DFT results

Formula & Space group & Theory & Result & experiment \\
\hline
CaGaAlSi & P$\bar{3}$m1 & GGA-PBEsol & enthalpy of formation -0.37 eV/atom & - \\
Cs$_{12}$Ag$_5$BiAuTa$_5$Te$_{22}$Se$_2$ & C2 & r²SCAN+rVV10 & compression modulus 15 GPa & - \\
Li$_2$PbMgSn$_2$O$_8$ & P4$_3$2$_1$2 & r²SCAN & shear modulus of elasticity 61 GPa; Young's modulus (Y) 151 GPa & - \\
YTaBe$_2$Si$_2$ & P$\bar{3}$m1 & r²SCAN & magnetic moment 0.00 μB/atom & - \\
Y$_2$Pd$_6$B & Fm$\bar{3}$m & r²SCAN & mean atomic volume 16.2 Å3/atom & - \\
Ca$_2$SnS$_4$ & Pbam & HSE & calculated E$_g$ (direct) 1.78 eV; calculated E$_g$^SOC 1.68 eV & Ca2SnS4 (orthorhombic): band gap = 2.32 eV \\
Ni$_{18}$Ge$_7$Si$_2$ & P$\bar{6}$m2 & r²SCAN & mean atomic volume 11.6 Å3/atom & - \\
Tm$_{11}$Sb$_2$Te$_{20}$ & P2/m & r²SCAN & mean atomic volume 34.1 Å3/atom & - \\